Simulation summary

formula	space group	system	theory	remark	isotropic ¹⁴N hyperfine coupling a [MHz]	axial ¹⁴N hyperfine coupling b (A∥ = a + 2b) [MHz]
beta-Si$_3$N$_4$	P6$_3$/m	point defect Ta$_\text{i}$, charge +3, spin 1, about S6 symmetry, nucleus: N with 3 Si at 1.69 to 1.74 Å, 4.47 Å from the atom with the most spin, mean of 6 alike	r2SCAN on HSE06 geometries	in a test radical the isotropic part was over 25% off the all-electron value	0.63	0.16